DFT results

Calculations on Rb2At6IBr (space group #1) with r2SCAN+rVV10 yield an E_form of -0.68 eV atom⁻¹.

Calculations on ThZr(CN2)N2 (space group #156) with r2SCAN yield an E_form of -1.29 eV atom⁻¹.